{"compound": "Mo-site-doped 2H-MoTe2 (P63/mmc) with an atomic ratio Ta/(Mo + Ta) of 4.17% (5.4×10²⁰ cm⁻³)", "system": "layered bulk, neutral dopants in a periodic supercell, undoped r2SCAN+rVV10 lattice parameters, without SOC", "method": "LAK on r²SCAN+rVV10 geometries", "remark": "the same calculation in HSE06 missed its lab check", "rigid-band m*_opt of the dopant-free host at matched hole concentration [m0]": 1.18, "unscreened plasma energy of the undoped host in the rigid-band approximation at the same hole concentration [eV]": 0.794}
{"compound": "SiMe3F adsorbed on bare monoclinic HfO2(-111)", "system": "coverage 0.76 per nm², reacted: split into SiC3H9 (on O) and F (on Hf), 1 Si-F bond opened", "method": "r²SCAN+rVV10", "remark": "not checked against measurements; other products may be lower", "E_ads for reactive adsorption from the gas phase (negative if exothermic) [eV]": -2.20}
{"compound": "bare AlN(10-10)", "system": "Cl atom (bonded to 2 Al of the surface) of reacted Si2Cl6 (split into Cl4Si2 (on Al and N) and 2 × Cl (on Al)), coverage 1.08 per nm²", "method": "r²SCAN ΔSCF on r²SCAN+rVV10 geometries", "remark": "not checked against measurements; other products may be lower", "Cl 2p3/2 XPS chemical shift referenced to the Cl atom bonded to Si in the free Si2Cl6 molecule [eV]": -2.01, "initial-state term of ΔEB(Cl 2p3/2) relative to Cl attached to Si in Si2Cl6 gas [eV]": -0.43, "final-state relaxation contribution to the Cl 2p3/2 chemical shift from chlorine bonded to silicon in the free Si2Cl6 molecule [eV]": -1.58}
{"compound": "clean Ag(111)", "system": "ordered monolayer of the thiol C11H24OS (R-SH → RS* + ½ H2, R = 11-hydroxyundecyl), molecules packed at 5.56 per nm², 2 to a cell", "method": "rev-vdW-DF2", "remark": "this kind of calculation missed its lab check; without the metal adatoms that real thiolates bind", "molecular layer thickness, taken as the vertical distance from the uncoated surface's top atom to the layer's top atom, H not counted [Å]": 16.9}
{"compound": "bare Si(100) in the p(2×2) buckled-dimer reconstruction", "system": "surface Si atom (bonded to 3 Si, and to Pt of the adsorbate; 0.2 Å below the adsorbate-free surface's top heavy atom) beside intact adsorbed Pt(MeCp)Me3, adsorption density 0.85 nm⁻²", "method": "PBEsol ΔSCF on r²SCAN+rVV10 geometries", "remark": "its lab check passed, but had no case like this; partly dissociated, with a bond stretched by over 18%; at best metastable, as a reacted form is lower", "Si 2p3/2 chemical shift referenced to the substrate's own Si 2p3/2 line [eV]": 0.46}
{"compound": "Mo(PF3)6* → Mo(PF3)5* + PF3* on tetragonal MoSi2(112) (Si-terminated) with 3.6 I/nm² preadsorbed", "system": "1.65 nm² of surface per periodic cell", "method": "harmonic transition-state theory on r²SCAN+rVV10//rev-vdW-DF2", "remark": "the same calculation in rev-vdW-DF2 missed its lab check on clean surfaces' barriers; the surface itself rearranges; only an estimate, as no saddle converged; may be too fast, as any rise to the separated fragments isn't counted", "log10 of the forward rate constant in s⁻¹ at 200 °C": -20.8, "log10 of the forward rate constant in s⁻¹ at 300 °C": -15.4, "log10 of the forward rate constant in s⁻¹ at 400 °C": -11.6, "log10 of the reactive sticking coefficient at 300 °C, neglecting site blocking by the layer": -26.9}
{"compound": "Pd-doped Σ11 (113)[1-10] symmetric tilt grain boundary in fcc Ir", "system": "lowest-energy site, one solute atom per 0.86 nm²", "method": "r2SCAN", "d_min(Pd-Ir) at the Pd solute [Å]": 2.75, "atoms-in-molecules (AIM) charge of the Pd solute atom [e]": 0.05, "V_Vor(Pd solute) [Å3]": 15.4}
{"compound": "amorphous Ga2O3", "system": "Ga atom (bonded to 5 O; 3.27 Å from the defect) at interstitial H (charge -1; as H on metal; nearest metals Ga at 1.5 Å, Ga at 2.4 Å, Ga at 3.1 Å, Ga at 3.2 Å and Ga at 3.3 Å)", "method": "r2SCAN", "remark": "such values missed their lab check; a learned potential made the glass; usually not the lowest form at this charge", "⁷¹Ga quadrupolar coupling constant C_Q [MHz]": 7.6, "quadrupolar asymmetry parameter ηQ": 0.62}
{"compound": "monoclinic (P21/c) ZrO2 with Eu on 6.25% of the cation sites and compensating vacancies on 1.56% of the O sites", "system": "stress-free, one quasi-random Zr30Eu2O63 cell", "method": "HSE06 on r²SCAN+rVV10 geometries", "remark": "not checked against measurements; 4f levels left out", "top of the occupied states relative to that of the polar Pca2_1 phase, anion-aligned [eV]": 0.01, "CBM position referenced to the CBM of the polar Pca21 phase, using anion alignment [eV]": 0.14}
{"compound": "O dangling bond attached through one Ge back-bond near the GeO2/Ge(111) interface", "system": "in the amorphous GeO2, 5.3 Å away from interface 2", "method": "HSE06", "remark": "one site in one model; one charge is only metastable; this method missed its lab check", "energy of the 0/-1 charge transition level above the valence-band maximum of germanium [eV]": -0.60}
{"compound": "bixbyite In2O3", "space_group": "Ia-3", "system": "Ga on In's site next to a vacancy of In, in its lowest form at each charge", "method": "DD-r²SCAN", "remark": "not checked against measurements", "V_rel (q = 0) [Å3]": -5.9}
{"compound": "(111)-oriented germanium in which every top surface atom carries one H atom", "system": "etch step (*Ge)GeHCl2 → *GeCl + GeHCl(g) (GeHCl leaving), computational cell spanning 1.25 nm² in the surface plane", "method": "HSE06-D3(BJ)//r²SCAN+rVV10", "remark": "not checked against measurements", "reaction energy, products adsorbed (before desorption) [eV]": 1.19}
{"compound": "AlCl adlayer on Al-terminated NiAl(100)", "system": "1.0 nm² of surface per periodic cell", "method": "rev-vdW-DF2", "remark": "not checked against measurements", "E_ads per adsorbate at 8.0 nm⁻² (average, negative = bound) [eV]": -2.18, "E_ads per adsorbate at 9.0 nm⁻² (average, negative = bound) [eV]": -2.11, "E_ads per adsorbate at 10.0 nm⁻² (average, negative = bound) [eV]": -1.96}
{"compound": "2H-WS2", "space_group": "P63/mmc", "system": "V_W–C_S complex, 2H polytype, experimental lattice parameters, -2 charge state, C1-symmetric", "method": "r2SCAN", "average C–S bond length over 2 bonds to the defect C [Å]": 1.793, "net integrated spin magnetization [μ_B]": 0}
{"compound": "gas-phase dissociation IrCp(NCMe) → IrCp + MeCN", "system": "NCMe: acetonitrile", "method": "ωB97M-V//ωB97X-D3(BJ)", "remark": "not checked against measurements", "bond cleavage energy at 0 K [eV]": 2.91}
{"compound": "Al8SbAs7", "space_group": "F-43m", "system": "Ta_i, alloy with ordered site occupancies", "method": "DD-RSH-CAM", "remark": "a lower state may be missing; this method missed its lab check on levels", "FWHM at 300 K of the luminescence from hole capture by a centre of charge +1 [eV]": 0.22}
{"compound": "amorphous In-Ga oxide (In:Ga = 1:1)", "system": "O atom (bonded to 2 In and 1 Ga; 2.18 Å from the defect) at an O vacancy holding one H (charge -1; as H on metal; the missing O was bonded to 1 In and 3 Ga; nearest metals In at 1.5 Å, Ga at 1.7 Å, Ga at 2.1 Å, Ga at 2.7 Å and Ga at 3.0 Å)", "method": "LAK on r²SCAN geometries", "remark": "such values missed their lab check; a learned potential made the glass; metals trap two of the electrons, and in HSE06 such forms are almost never as stable as charge +1; includes a lasting rearrangement of the glass; the sign means little, as η is near 1", "¹⁷O C_Q [MHz]": -5.37}
{"compound": "a-Ga-Zn-O (cation ratio Ga:Zn = 2:1)", "system": "Ga atom (bonded to 5 O; 3.49 Å from the defect) at an O vacancy holding one H (charge -1; as H on metal; the missing O was bonded to 3 Ga; nearest metals Ga at 1.2 Å, Ga at 1.8 Å, Ga at 2.8 Å, Ga at 2.9 Å and Zn at 3.5 Å)", "method": "LAK on r²SCAN geometries", "remark": "such values missed their lab check; a learned potential made the glass; metals trap two of the electrons", "⁷¹Ga quadrupolar coupling constant C_Q [MHz]": 9.1}
{"compound": "diffusion of the pair of substitutional Si and a vacancy on Al sites along the (211) twin boundary in θ-CuAl2", "method": "PBEsol", "remark": "not checked against measurements; a lower path may exist", "migration energy along [01-1] [eV]": 0.82, "migration energy barrier for the in-plane direction perpendicular to [01-1] [eV]": 0.82, "lowest activation energy for migration along the boundary minus that in the bulk [eV]": 0.04, "migration barrier in the easiest direction minus the bulk's, plus the segregation energy [eV]": -0.55}
{"compound": "4H-SiC", "space_group": "P63mc", "system": "W on C's site, 4H polytype, hexagonal (h) C site, charge +3, 1 unpaired electron, W relaxed off the site, like an interstitial beside a vacancy, no free-carrier scattering, 1e20 defects/cm³", "method": "PBEsol (partly with r²SCAN force constants) + T-matrix and Boltzmann transport", "remark": "the same calculation in r2SCAN missed its lab check on dopants that give free carriers; the defect's scattering is probably a little low; leaves out scattering by the defect's spin or reorientation; from a small supercell, whose images affect the defect strongly", "lattice thermal conductivity perpendicular to the c axis at 300 K [W/mK]": 80.6, "lattice thermal conductivity along the c axis at 300 K [W/mK]": 78.2}
{"compound": "intermediate in the aqueous cleavage of the Si-F bond of Si(OH)3-F by OH⁻", "system": "4 further explicit waters, etchant at 1 mol/L, associative path; at this point: adduct", "method": "ωB97M-V/SMD//B3LYP-D4", "Wiberg bond index of the Si–F bond to the leaving group": 0.46, "IAO charge on the central Si atom [e]": 1.91, "q_IAO(leaving F) [e]": -0.67}
{"compound": "Ni", "space_group": "Fm-3m", "system": "step running along the [011] direction on the (100) facet, Ni atom coordinated by 10 atoms within 2.94 Å, non-reconstructed (7 -1 1) vicinal with single-height steps separating terraces of width 8.6 Å", "method": "PBEsol", "outward displacement from the bulk position normal to the vicinal surface [Å]": 0.07, "average change from bulk in the lengths of bonds to neighboring atoms [%]": -0.1, "centre of gravity of the occupied d states referenced to the Fermi energy [eV]": -1.89, "local magnetic moment [μ_B]": 0.67}
{"compound": "the transition state of the gas-phase reaction MoH2Cp2 + cyclo[CH2SiH2CH2SiH2] → MoH(CH2SiH2CH2SiH3)Cp2", "system": "singlet path; second reactant: a molecular model of a carbosilane ring of two Si; surface modeled: a low-k organosilicate", "method": "ωB97X-D3(BJ)", "magnitude of ν_imag [cm⁻¹]": 401, "molybdenum–silicon interatomic distance for the additional bond joining the reactants [Å]": 3.38, "MBO(Mo–Si) for the additional bond between reactants 1 and 2": 0.18, "Hirshfeld group charge Q of the atoms originating from the first reactant [e]": 0.49}
{"compound": "alpha-quartz GeO2", "space_group": "P3121", "system": "Ti_Ge, total magnetic moment 1 μB for q = +1 and 0 μB for q = 0", "method": "DD-r²SCAN", "remark": "the same atoms are lower as another defect; the carrier changes its orbital on the way; such barriers missed their lab check, and real ones can be far lower", "Marcus hole-capture barrier, q = 0 [eV]": 0.00}
{"compound": "fully strained Al0.25Ga0.75N on (0001) GaN", "system": "Ga atom (bonded to 3 N at 1.88 Å and 1 H at 1.95 Å; bonded to the added H; 4.3 Å into the GaN from the interface at the Ga face (0001) of GaN) at interstitial H (charge +1; 2.4 Å into the GaN from the interface at the Ga face (0001) of GaN) in a stack", "method": "HSE06 ΔSCF", "remark": "atoms' shifts narrowly missed their lab check; one small model of the interface; the alloy is an ordered stand-in", "Ga 2p CLS vs. the mean BE in the defect-free GaN interior [eV]": 1.18}
{"compound": "a-In-Ga-O (cation ratio In:Ga = 1:5)", "system": "O atom (bonded to 1 In and 2 Ga; 3.43 Å from the defect) at an O vacancy holding one H (charge -1; as H on metal; the missing O was bonded to 1 In and 2 Ga; nearest metals Ga at 1.6 Å, Ga at 2.0 Å, In at 2.2 Å, Ga at 3.3 Å and Ga at 3.3 Å)", "method": "r2SCAN", "remark": "not checked against measurements; a learned potential made the glass; metals trap two of the electrons, and in HSE06 such forms are almost never as stable as charge +1; without the cell's charged background, about 0.2 eV higher per unit of positive charge; with the core hole its sign may differ", "O 1s binding energy shift without final-state effects, relative to the O average in the defect-free film [eV]": -0.43, "change in the atom's initial-state O 1s binding energy on introducing the defect [eV]": -0.25}
{"compound": "Ge-Ge bond cleavage in Ge(GeH3)(OH)F-GeH3 (a cluster model of germanium) by OH⁻ in aqueous solution", "system": "explicit solvation by 3 further H2O, 1 mol dm⁻³ etchant, by an associative mechanism", "method": "PBE0-D3(BJ)/SMD//B3LYP-D4", "remark": "this method missed its lab check", "G(product complex) − G(separated reactants) at 25 °C [kJ/mol]": -6.7}
{"compound": "Cr segregated at the Σ9 (114)[1-10] symmetric tilt grain boundary in bcc Mo", "system": "areal solute density 1/0.84 nm⁻²", "method": "r2SCAN", "remark": "this method missed its lab check", "min E_seg vs. substitutional solute in bulk Mo (E_seg < 0: segregation favored) [eV]": -0.73}
{"compound": "reaction H2* → 2 H* on Si-terminated PtSi(011) (axes b < a < c) precovered with 12.7 Pt per nm²", "system": "1.58 nm² of surface per periodic cell", "method": "harmonic transition-state theory on RPBE//rev-vdW-DF2", "remark": "the layer has a lower arrangement that the search missed; the surface itself rearranges; counts from the reactant's rearranged layer; the layer is metastable", "log10 of the reactive uptake coefficient per gas-surface collision at T = 300 °C": -2.7}
{"compound": "amorphous In-Ga-Zn-O (In:Ga:Zn = 3:2:1)", "system": "Ga atom (bonded to 4 O; 3.59 Å from the defect) at interstitial H (charge +1; as a hydroxyl; nearest metals Ga at 2.5 Å, In at 2.6 Å, In at 2.8 Å, In at 3.1 Å and In at 3.3 Å)", "method": "LAK on r²SCAN geometries", "remark": "such values missed their lab check; a learned potential made the glass", "⁷¹Ga quadrupolar coupling constant C_Q [MHz]": -15.1}
{"compound": "amorphous In-Ga-Zn-O (In:Ga:Zn = 4:1:1)", "system": "O atom (bonded to 2 In and 1 Ga; 3.94 Å from the defect) at an O vacancy (charge +2; the missing O was bonded to 4 In; nearest metals In at 2.2 Å, In at 2.4 Å, In at 2.5 Å, In at 2.7 Å and In at 3.6 Å)", "method": "LAK on r²SCAN geometries", "remark": "such values missed their lab check; a learned potential made the glass", "¹⁷O C_Q [MHz]": 5.36}
{"compound": "zinc-blende SiGe", "system": "V_Si–Sn_Ge complex, an ordered alloy, charge 0, spin 1, about C3v symmetry, nucleus: Ge with 3 Si at 2.40 to 2.45 Å, with the most spin, mean of 3 alike", "method": "HSE06", "remark": "the ground state is unsure; probably depends on the cell's size; the isotropic part lacks core polarization", "⁷³Ge Fermi contact hyperfine interaction [MHz]": -52.4, "anisotropic ⁷³Ge hyperfine coupling constant b (A∥ = a + 2b) [MHz]": -6.64}